Within DFT-r2SCAN, the hcp Ru Σ13 (31-40)[0001] symmetric tilt grain boundary containing Mg (solute on the Ru site 0.6 Å away from the interface plane, boundary area of 0.83 nm² per solute atom) (remark: this method missed its lab check) is found to have an E<sub>seg</sub> relative to a substitutional site in bulk Ru (negative if bound) of -0.47 eV.
interfacial Cl at coincident Ru(0001)/low-quartz SiO<sub>2</sub>(0001) (O-terminated) (most open Ru site, solute density 1/0.82 nm⁻², coincidence cell 13:4, twist 13.9°, ε(SiO<sub>2</sub>) = -0.9%, -0.9%) was studied in DFT-r2SCAN (remark: not checked against measurements; an idealized interface, with no sites tried inside the SiO2; a lower, rearranged form isn't counted; may depend strongly on the coverage), where its E<sub>seg</sub> relative to a substitutional site in bulk Ru (negative if bound) equals -3.66 eV.